crystal  space group  case  method  remark  result
Ag0.25Cu0.75AlTe2  #122  random alloy  r2SCAN+rVV10  -  average nearest-neighbor distance d(Cu–Te) 2.58 Å; average nearest-neighbor distance d(Ag–Te) 2.74 Å
rock-salt PrO  -  (110) surface plane, top layer half a plane of PrO, then PrO  r2SCAN meta-GGA  -  surface energy γ 1.2 J m⁻²
β-CoSO4  -  (110) surface plane, top layer O, then O  r2SCAN+U  -  on-site magnetic moment μ of the outermost Co atoms 2.55 μB
wurtzite GaN  -  defect pair of C substituting for Ga and a Ga vacancy  HSE06 hybrid DFT  -  complex binding energy for Fermi level at the valence band maximum (> 0 is attractive) 0.95 eV; complex binding energy for Fermi level in the middle of the gap (> 0 is attractive) 1.95 eV; complex binding energy for Fermi level at the conduction band minimum (> 0 is attractive) 2.43 eV; complex binding energy for neutral pair from neutral constituents (> 0 is attractive) 3.69 eV
C12H6Li2O4  P21/c  O vacancy, site 4e at 0.1 0.67 0.57  HSE06 hybrid DFT  -  ε(0/+1) − Ev 1.58 eV; Ec − ε(0/+1) 1.69 eV
Ni3Ge  I4/mmm  (112) surface, ending in Ni3Ge over Ni3Ge  r2SCAN meta-GGA  -  surface energy γ 1.7 J m⁻²
WSrBa2O6  #148  -  r2SCAN meta-GGA  -  formation energy from the elements -3.0 eV atom⁻¹
SrCaSi  Pnma  (001) surface, ending in Sr over Si, from the bulk band edges  HSE06 hybrid DFT  -  E_vac − E_CBM 1.7 eV
Sn9TiO20  #12  Sn vacancy, site 4i at 0.4 0 0.9, in the growth that favours it most  r2SCAN with HSE06 band edges  -  formation energy ΔEf with the Fermi level at the center of the bandgap 8.37 eV
Sr7GeN6  #60  S substituting for N, site 8d at 0.17 0.09 1.0  HSE06 hybrid DFT  -  ε(0/+1) − Ev 2.14 eV; Ec − ε(0/+1) 0.01 eV
CsAuCl4  C2/c  (001) surface, ending in half a plane of Cs over Cl, from the bulk band edges  r2SCAN+rVV10  -  E_vac − E_VBM 6.5 eV
Bi2O6Se  #68  Sn substituting for Bi  r2SCAN with HSE06 band edges  further charges may be stable  photoluminescence linewidth at 300 K for recombination of a valence-band hole with the defect in charge state -1 0.64 eV